Calculated properties

gas-phase dissociative ionization e⁻ + Hf(NMe2)3 → Hf(NMe2)2 + NMe2⁺ (rearranged) + 2 e⁻ | ωB97M-V//ωB97X-D3(BJ) (remark: not checked against measurements) | thermochemical threshold at 0 K 9.39 eV
gas-phase dissociative electron attachment e⁻ + YCl2(OtBu) → YCl2 + OtBu⁻ | CCSD(T)//ωB97X-D3(BJ) (remark: not checked against measurements) | thermochemical threshold at 0 K 3.42 eV
gas-phase dissociative ionization e⁻ + Co(NH2)(iPr-amd) → Co(NH2)⁺ + iPr-amd + 2 e⁻, iPr-amd: N,N'-diisopropylacetamidinato | r2SCAN-D4//ωB97X-D3(BJ) (remark: not checked against measurements) | thermochemical threshold at 0 K 11.15 eV
gas-phase ion-pair formation e⁻ + Ni(OH)(dmap) → Ni(OH)⁻ + dmap⁺ (rearranged) + e⁻, dmap: 1-dimethylamino-2-propoxo | r2SCAN-D4//ωB97X-D3(BJ) (remark: not checked against measurements; a ground state's spin is unsure) | thermochemical threshold at 0 K 7.92 eV
gas-phase ion-pair formation e⁻ + Sc(NMe2)3 → Sc(NMe2)2⁺ + NMe2⁻ + e⁻ | r2SCAN-D4//ωB97X-D3(BJ) (remark: not checked against measurements) | thermochemical threshold at 0 K 8.31 eV
electron-induced dipolar dissociation of gaseous ZrCl$_{3}$(NCO) into Cl⁻ and ZrCl$_{2}$(NCO)⁺ | CCSD(T)//ωB97X-D3(BJ) (remark: not checked against measurements) | thermochemical threshold at 0 K 9.06 eV
gas-phase dissociative ionization e⁻ + PMe2(NiPr2) → PMe2⁺ + NiPr2 + 2 e⁻ | PBE0-D3(BJ)//ωB97X-D3(BJ) (remark: not checked against measurements) | thermochemical threshold at 0 K 10.75 eV
the gas-phase dissociative electron attachment e⁻ + SiCpMe3 → SiMe3 + Cp⁻ | CCSD(T)//ωB97X-D3(BJ) (remark: not checked against measurements) | thermochemical threshold at 0 K 1.49 eV
gas-phase ion-pair formation e⁻ + Co(vtms)(CO)(NO) → Co(vtms)(CO)⁺ + NO⁻ + e⁻, vtms: vinyltrimethylsilane | r2SCAN-D4//ωB97X-D3(BJ) (remark: not checked against measurements) | thermochemical threshold at 0 K 8.70 eV
gas-phase dissociative ionization e⁻ + IrCp(NCMe) → Ir(NCMe) + Cp⁺ + 2 e⁻, NCMe: acetonitrile | ωB97M-V//ωB97X-D3(BJ) (remark: not checked against measurements) | thermochemical threshold at 0 K 12.99 eV
the gas-phase dissociative electron attachment e⁻ + Se(NEtMe)2 → Se(NEtMe) + NEtMe⁻ | r2SCAN-D4//ωB97X-D3(BJ) (remark: not checked against measurements) | thermochemical threshold at 0 K 0.99 eV
the gas-phase dissociative electron attachment e⁻ + ZrCl3(hfac) → ZrCl2(hfac) + Cl⁻, hfac: hexafluoroacetylacetonato | B2GP-PLYP-D3(BJ)//ωB97X-D3(BJ) (remark: not checked against measurements) | thermochemical threshold at 0 K 0.25 eV
gas-phase dissociative electron attachment e⁻ + TaF4(SMe) → TaF4 + SMe⁻ | CCSD(T)//ωB97X-D3(BJ) (remark: not checked against measurements) | thermochemical threshold at 0 K 1.48 eV
gas-phase dissociative electron attachment e⁻ + V(NtBu)I3 → VI3⁻ + NtBu | r2SCAN-D4//ωB97X-D3(BJ) (remark: not checked against measurements; the double hybrid and the other functionals disagree) | thermochemical threshold at 0 K 1.21 eV
gas-phase dissociative ionization e⁻ + WCp2H2 → WCpH2 + Cp⁺ + 2 e⁻ | CCSD(T)//ωB97X-D3(BJ) (remark: not checked against measurements; a large triples correction; a ground state's spin is unsure) | thermochemical threshold at 0 K 14.08 eV
electron-impact fragmentation of Cr(CO)$_{5}$(PH$_{3}$) gas into the anion Cr(CO)$_{5}$⁻ and the cation PH$_{3}$⁺ | PBE0-D3(BJ)//ωB97X-D3(BJ) (remark: not checked against measurements) | thermochemical threshold at 0 K 9.09 eV